[DFT-HSE06] Nd5Co2O12 (#12) (remark: 4f levels left out): calculated band gap = 1.94 eV
[DFT-r2SCAN] NiIn5 (#51): calculated band gap = 0.00 eV
[DFT-r2SCAN] Hf4TiC5 (I4/m): calculated band gap = 0.00 eV
[DFT-r2SCAN] YMnPb2 (Pbam): calculated band gap = 0.00 eV
[DFT-r2SCAN] Mn6CoRu (#65): calculated band gap = 0.00 eV
[DFT-HSE06] Na2Al2TeS3 (#5): calculated band gap = 4.01 eV
[DFT-r2SCAN] ZrMn6Ga2Sn4 (#191): calculated band gap = 0.00 eV
[DFT-HSE06] Rb2Mg2S3 (#12): calculated band gap = 3.39 eV